Calculated properties

DD-RSH-CAM run on As2Se3 (arsenic selenide) (space group C2/m), selenium-site nitrogen (NSe), on the 4i site with 3 As neighbours at a mean 2.59 Å (remark: this charge state isn't settled) finished: nearest-neighbour N–Se distance, charge state +2 = 1.77 Å, off-centre displacement of the N atom at charge +2 = 3.22 Å, nearest-neighbour N–As distance, charge state -1 = 1.88 Å, off-centre displacement of the N atom at charge -1 = 0.83 Å